Computed values

[DFT (r2SCAN)] PtZrGe (F-43m), (100) surface: γ_surf = 2.00 J/m^2
[DFT (r2SCAN)] ScCu4Se4 (P-3m1), (01-11) surface: γ_surf = 0.21 J/m^2
[DFT (r2SCAN)] Cd3Sb2O6 (P-1), (01-1) surface: γ_surf = 0.30 J/m^2
[DFT (r2SCAN)] SnSiO4 (I4_1md), (321) surface: γ_surf = 1.01 J/m^2